compound & symmetry & case & method & result \\
\hline
HfPt$_{5}$Al$_{4}$ & P4/mmm & - & vdW-DF2 & cell volume per atom 16.5 Å3/atom \\
PbNb$_{2}$O$_{6}$ & C2/m & - & HSE06 hybrid DFT & bulk elastic modulus 97 GPa \\
HfW$_{4}$Se$_{10}$ & P$\bar{3}$m1 & - & GFN1-xTB (tight binding) & DOS near E$_{F}$ (about ±0.4 eV) 0.523 states/eV per atom; arithmetic mean of the Voigt and Reuss shear moduli 28.96 GPa; VRH-averaged elastic modulus E 72.29 GPa; single-crystal elastic constant C11 112.0 GPa; single-crystal elastic constant C12 11.79 GPa; single-crystal elastic constant C13 28.74 GPa \\
Al$_{4}$NSb$_{3}$ & I$\bar{4}$2m & +1.5% strain applied along the [110] axis & HSE03+SOC & calculated band-gap energy 0.34 eV \\